Calculations on carbon dioxide [Pbcn, No. 60] with HSE06+D3 yield an energy relative to the Pa-3 phase of 11.65 meV atom⁻¹.
With vdW-DF3-opt2, we obtain for phosphorus [P42/mnm, No. 136] an energy relative to the Pa-3 phase of -436.2 meV atom⁻¹.